r2SCAN + Landauer transport run on P solute at the Σ5(001) twist GB in bcc Mo, replacing Mo, 2.01 solute atoms per nm² (remark: this method missed its lab check on pure metals' clean boundaries; the solute changed the boundary's structure; may not be converged) finished: increase in resistance-area product over the clean boundary = -0.020 fΩ m², areal resistance = 1.09 fΩ m², mean probability of electron backscattering at the interface = 57.4 %, Landauer conductance per unit area = 0.5253 ×10¹⁵ S/m²
PBEsol + Landauer transport run on S at the asymmetric 52.2° grain boundary (3 -4 0)/(2 -11 10) (Σ75) in fcc Cu, lowest-energy configuration found, 8.34 solute atoms/nm² (remark: the same calculation in r2SCAN missed its lab check on pure metals' clean boundaries; the solute changed the boundary's structure; a lower structure may exist) finished: increase in resistance-area product over the clean boundary = 1.157 fΩ m², areal resistance = 1.35 fΩ m², mean probability of electron backscattering at the interface = 61.3 %, Landauer conductance per unit area = 0.4529 ×10¹⁵ S/m²
LDA + Landauer transport run on Ni at the Σ5 (310)[001] symmetric tilt grain boundary of Rh (fcc), replacing Rh, 1.09 solute atoms per nm² (remark: the same calculation in r2SCAN missed its lab check on pure metals' clean boundaries; what a magnetic solute adds depends strongly on the functional; the functionals differ on the solute's moment; may not be converged; its magnetic state is unsure) finished: increase in resistance-area product over the clean boundary = -0.008 fΩ m², areal resistance = 0.534 fΩ m², mean probability of electron backscattering at the interface = 55.7 %, Landauer conductance per unit area = 1.043 ×10¹⁵ S/m²
PBEsol + Landauer transport run on Ag substituting for Al at the Σ5 (210)[001] symmetric tilt grain boundary in L12 Al3Sc, 0.89 solute atoms per nm² (remark: the same calculation in r2SCAN missed its lab check on pure metals' clean boundaries; may not be converged) finished: increase in resistance-area product over the clean boundary = 0.29 fΩ m², areal resistance = 1.77 fΩ m², mean probability of electron backscattering at the interface = 50.7 %, Landauer conductance per unit area = 0.2857 ×10¹⁵ S/m²
PBEsol + Landauer transport run on Ni substituting for Al at the Σ3 (112)[1-10] symmetric tilt grain boundary in CsCl-type RuAl, 2.29 solute atoms per nm² (remark: the same calculation in r2SCAN missed its lab check on pure metals' clean boundaries; a lower, rearranged form isn't counted; may not be converged) finished: increase in resistance-area product over the clean boundary = 0.248 fΩ m², areal resistance = 0.870 fΩ m², mean probability of electron backscattering at the interface = 54.3 %, Landauer conductance per unit area = 0.6245 ×10¹⁵ S/m²
PBEsol + Landauer transport run on Ta at the (11-21)[1-100] symmetric tilt grain boundary in hcp Ru, replacing Ru, 4.77 solute atoms per nm² (remark: the same calculation in r2SCAN missed its lab check on pure metals' clean boundaries; may not be converged) finished: increase in resistance-area product over the clean boundary = 0.207 fΩ m², areal resistance = 0.605 fΩ m², mean probability of electron backscattering at the interface = 48.6 %, Landauer conductance per unit area = 0.8041 ×10¹⁵ S/m²
r2SCAN + Landauer transport run on C-for-Si substitution at the (101) twin boundary of C54-TiSi2, 1.24 solute atoms per square nanometre, a-axis shortest, c-axis longest (remark: this method missed its lab check on pure metals' clean boundaries; may not be converged) finished: increase in resistance-area product over the clean boundary = 0.028 fΩ m², areal resistance = 1.01 fΩ m², mean probability of electron backscattering at the interface = 39.4 %, Landauer conductance per unit area = 0.3900 ×10¹⁵ S/m²
PBEsol + SOC + Landauer transport run on copper at the Σ3 (111) coherent twin boundary with a [1-10] tilt axis in fcc iridium, replacing Ir, 5.21 solute atoms per nm² (remark: the same calculation in r2SCAN missed its lab check on pure metals' clean boundaries; may not be converged) finished: increase in resistance-area product over the clean boundary = 0.418 fΩ m², areal resistance = 0.556 fΩ m², mean probability of electron backscattering at the interface = 50.3 %, Landauer conductance per unit area = 0.9044 ×10¹⁵ S/m²
PBEsol + Landauer transport run on Ti substituting for Al at the Σ3 (112)[1-10] symmetric tilt grain boundary in CsCl-type NiAl, 1.24 solute atoms per nm² (remark: the same calculation in r2SCAN missed its lab check on pure metals' clean boundaries; may not be converged) finished: increase in resistance-area product over the clean boundary = 0.136 fΩ m², areal resistance = 0.416 fΩ m², mean probability of electron backscattering at the interface = 30.5 %, Landauer conductance per unit area = 0.7315 ×10¹⁵ S/m²
PBEsol + Landauer transport run on interstitial C at the (111) twin boundary in MnP-type NiSi, 0.88 solute atoms per nm² (remark: the same calculation in r2SCAN missed its lab check on pure metals' clean boundaries; may not be converged) finished: increase in resistance-area product over the clean boundary = -0.040 fΩ m², areal resistance = 1.43 fΩ m², mean probability of electron backscattering at the interface = 47.1 %, Landauer conductance per unit area = 0.3289 ×10¹⁵ S/m²